First-principles data

At the ωB97X-D3(BJ) level, gaseous ScPhCl2⁻ (doublet, rearranged, anion of: dichloro(phenyl)scandium) shows a shortest Sc–C distance of 2.272 Å and a shortest Sc–Cl distance of 2.407 Å.